{"compound": "AlB2-type MgB2", "space_group": "P6/mmm", "system": "under +1.5% shear between [1-100] and [11-20]", "method": "LDA", "density of states within about 0.2 eV of the Fermi level [states/eV per atom]": 0.236, "mean Fermi velocity [10⁵ m/s]": 8.299}
{"compound": "Mo2Nb", "space_group": "Fmmm", "method": "vdW-DF2", "volume [Å³/atom]": 17.5}
{"compound": "OsOBr2", "space_group": "Immm", "system": "keeping the OsOCl2 lattice", "method": "HSE06+D3(BJ)", "lowest optical phonon at the zone centre (negative if imaginary) [cm⁻¹]": 104.5}
{"compound": "TaMoCN", "space_group": "P31m", "method": "LAK", "volume [Å³/atom]": 11.6}
{"compound": "ZnAu2LaGe", "space_group": "I-4m2", "method": "HSE06", "remark": "doubtful: it includes the strain energy of another functional's geometry", "formation energy [eV/atom]": -0.60}
{"compound": "ZrLiRbF6", "space_group": "P312", "method": "PET-MAD-S 1.6 (machine-learned potential)", "volume [Å³/atom]": 17.1}
{"compound": "TiRb2Cl4Br2", "space_group": "I4/mmm", "method": "TASK", "remark": "doubtful", "hole mass (harmonic mean over directions) [m_e]": 1.775}
{"compound": "BeCu2Br4", "space_group": "I-42m", "method": "r2SCAN+D4", "remark": "doubtful: it includes the strain energy of another functional's geometry", "formation energy [eV/atom]": -0.82}
{"compound": "Cd3ZnTe4", "space_group": "P3m1", "method": "evGW0@r2SCAN", "calculated band gap [eV]": 1.80}
{"compound": "GaPtBa", "space_group": "P4/nmm", "method": "optB88-vdW", "remark": "doubtful: it includes the strain energy of another functional's geometry", "formation energy [eV/atom]": -0.73}
{"compound": "Y4Te3S4", "space_group": "C2/m", "method": "r2SCAN+D3(BJ)-ATM", "remark": "doubtful: it includes the strain energy of another functional's geometry", "formation energy [eV/atom]": -2.06}
{"compound": "SnSr2O2SeS", "space_group": "Cm", "system": "under biaxial strain of +1% in the (100) plane, other dimensions fixed", "method": "r2SCAN", "remark": "without LO-TO splitting", "highest zone-center phonon frequency [cm-1]": 590}
{"compound": "AgTeF6", "space_group": "Fm-3m", "system": "+2.4% biaxial strain in the (111) plane, other dimensions held", "method": "r2SCAN", "lowest optical phonon at the zone centre (negative if imaginary) [cm⁻¹]": 54.89}
{"compound": "6H-SiC", "space_group": "P6_3mc", "system": "under biaxial strain of +3% in the (11-20) plane, other dimensions fixed", "method": "GFN1-xTB (tight binding)", "calculated smallest direct gap [eV]": 2.869, "observed": "unstrained SiC (cubic, F-43m): smallest direct gap 6.0 eV (300 K)"}
{"compound": "ZnSe", "space_group": "P4_2/mnm", "method": "LDA", "energy relative to the zinc blende structure [meV/atom]": 60.51}
{"compound": "BeCu2SiS4", "space_group": "I-42m", "system": "+2% biaxial strain in the (100) plane", "method": "r2SCAN", "lattice constant c [Å]": 10.81, "density [g/cm³]": 3.596, "mean distance to the nearest neighbour [Å]": 2.194, "shortest distance from Si to its first shell of neighbours [Å]": 2.165, "longest distance from Si to its first shell of neighbours [Å]": 2.165, "strain normal to the (100) plane [%]": -2.243}
{"compound": "Bi2OSe2", "space_group": "C2/m", "method": "rVV10", "remark": "without LO-TO splitting", "highest zone-center phonon frequency [cm-1]": 506}
{"compound": "AlCu2Ru", "space_group": "F-43m", "method": "LDA", "formation energy [eV/atom]": -0.14}
{"compound": "CV2", "space_group": "P-3m1", "system": "uniaxial strain ∥ [0001]: +3%, transverse dimensions constant", "method": "HSE12", "lowest optical phonon at the zone centre (negative if imaginary) [cm⁻¹]": 167.6}
{"compound": "Ni2Pd2V", "space_group": "C2/m", "method": "HSE06", "volume [Å³/atom]": 12.7}
{"compound": "VIr3", "space_group": "Pm-3m", "method": "rVV10", "remark": "without LO-TO splitting", "highest zone-center phonon frequency [cm-1]": 176}
{"compound": "SnY2CaO6", "space_group": "R3", "system": "+4.5% (10-10) biaxial strain", "method": "HSE06", "lowest optical phonon at the zone centre (negative if imaginary) [cm⁻¹]": 129.5}
{"compound": "Ca8CdPd3", "space_group": "P422", "method": "MACE-MPA-0 (machine-learned potential)", "formation energy [eV/atom]": -0.46}
{"compound": "CrMo2VO6", "space_group": "R3", "system": "at 8 gigapascals", "method": "HSE06", "calculated band gap [eV]": 0.00}
{"compound": "BiSAt", "space_group": "P2_1/m", "system": "uniaxial strain ∥ [100]: +4.5%, transverse dimensions constant", "method": "PET-MAD-S 1.6+D3(BJ) (machine-learned potential)", "energy relative to the unstrained cell [meV/atom]": 3.468, "uniaxial stress, positive in tension [GPa]": 0.648}
{"compound": "CsRbIn2O2", "space_group": "Cm", "method": "SOGGA", "calculated band gap [eV]": 0.65}
{"compound": "GaCdSbTe", "space_group": "R3m", "system": "under biaxial strain of +2.25% in the (0001) plane, other dimensions fixed", "method": "LDA", "remark": "without LO-TO splitting", "highest zone-center phonon frequency [cm-1]": 194}
{"compound": "RuRh4Al5", "space_group": "P4/mmm", "method": "HSEsol", "volume [Å³/atom]": 12.8}
{"compound": "Al3P2Sb", "space_group": "Imm2", "method": "PBEsol", "transverse speed of sound in a polycrystal [km/s]": 3.495, "elastic Debye temperature [K]": 407.2}
{"compound": "MnSiO3", "space_group": "R-3", "method": "PBEsol", "lowest optical phonon at the zone centre (negative if imaginary) [cm⁻¹]": 169.6}
{"compound": "TiTa2Nb5", "space_group": "I4/mmm", "method": "PET-OMat-S (machine-learned potential)", "elastic constant C44 [GPa]": 13.45, "Poisson's ratio (Hill average)": 0.444, "longitudinal speed of sound in a polycrystal [km/s]": 4.351, "transverse speed of sound in a polycrystal [km/s]": 1.387, "elastic Debye temperature [K]": 179.0}
{"compound": "Fe5V", "space_group": "P2/m", "method": "PBEsol+DMFT", "largest lasting moment of a d shell in the paramagnet [μB]": 1.893, "largest instantaneous moment of a d shell [μB]": 2.380}